- ZrCuAl (P-6m2), neutral copper-on-aluminum antisite defect (Cu_Al), 36-atom cell: LDA density of states within about 0.4 eV of the Fermi energy 0.694 states/eV per atom
- RhPt₄Cu₇ (P-3m1), aluminum dopant on a platinum site (Al_Pt) (site 2 of 2), 25% Al: WC density of states within about 0.4 eV of the Fermi energy 0.578 states/eV per atom
- Fe2Ni7 (P-62m), Cu substituting for Fe, 1 in 6: r2SCAN density of states within about 0.4 eV of the Fermi energy 0.920 states/eV per atom, spin polarization around the Fermi energy -67.60 %, total magnetic moment per cell 27.55 μ_B, maximum local spin moment 2.972 μ_B
- Cu₆NbWTe₈ (P-4m2), neutral tellurium-on-copper antisite defect (Te_Cu) (site 2 of 3), 32-atom cell: PBEsol density of states within about 0.4 eV of the Fermi energy 0.387 states/eV per atom
- MoSi2-type Ti₂Pd, molybdenum dopant on a titanium site (Mo_Ti), 1 in 18: SCAN+rVV10 density of states within about 0.4 eV of the Fermi energy 0.756 states/eV per atom
- HfFeP (Pnma), sulfur dopant on a phosphorus site (S_P), 1 in 8: TM density of states within about 0.4 eV of the Fermi energy 0.641 states/eV per atom
- Pt₉Cu₃B₅ (P-62m), neutral missing copper atom (V_Cu), 34-atom cell: r2SCAN density of states within about 0.4 eV of the Fermi energy 0.243 states/eV per atom
- Ti₃MoNi₄Si₄ (Pm), neutral missing titanium atom (V_Ti) (site 2 of 3), 24-atom cell: OFR2 density of states within about 0.4 eV of the Fermi energy 0.571 states/eV per atom
- Au₂Ag₃In₂ (C2/m), palladium dopant on a silver site (Pd_Ag) (next to 5 Ag, 4 Au and 3 In), 1 in 12: HSE06 density of states within about 0.4 eV of the Fermi energy 0.228 states/eV per atom
- VPt₃S₈ (P-3m1), rhodium dopant on a platinum site (Rh_Pt) (site 1 of 2), 1 in 9: rVV10 density of states within about 0.4 eV of the Fermi energy 0.385 states/eV per atom, spin polarization around the Fermi energy 51.12 %, total magnetic moment per cell 3.409 μ_B, maximum local spin moment 1.239 μ_B
- TaW₃ (P4/mmm), molybdenum dopant on a tungsten site (Mo_W) (next to 8 W), 1 in 24: N12 density of states within about 0.4 eV of the Fermi energy 0.417 states/eV per atom
- Y₂ZnIn (Fm-3m), neutral hydrogen at an interstitial site (Hᵢ), 32-atom cell: HSE06 density of states within about 0.4 eV of the Fermi energy 0.481 states/eV per atom
- NiAg₇Al₈ (Pm-3m): r2SCAN density of states within about 0.4 eV of the Fermi energy 0.353 states/eV per atom
- Ti₃Nb₂Ru₆Al (Pmm2), neutral missing titanium atom (V_Ti) (next to 1 Al, 1 Nb, 8 Ru and 4 Ti), 24-atom cell: HISS (remark: doubtful: the average over energy may be far from the value at the Fermi level itself, and can even change the other way) density of states within about 0.4 eV of the Fermi energy 0.211 states/eV per atom
- Cu₁₀Sn₃ (P6₃/m), gold dopant on a copper site (Au_Cu) (site 2 of 4), 1 in 20: HSEsol density of states within about 0.4 eV of the Fermi energy 0.178 states/eV per atom
- Ni₂Si (P-62m), arsenic dopant on a silicon site (As_Si) (11-fold site), 1 in 9: HSE06 (remark: doubtful: the cell isn't fully relaxed) density of states within about 0.4 eV of the Fermi energy 0.152 states/eV per atom